Calculated properties

## triclinic Sn₂NpTlCl₈ (space group P-1, triclinic)
r2SCAN+rVV10 results
nearest neighbours (Sn–Cl): 2.53 Å
nearest neighbours (Np–Cl): 2.73 Å
nearest neighbours (Tl–Cl): 3.12 Å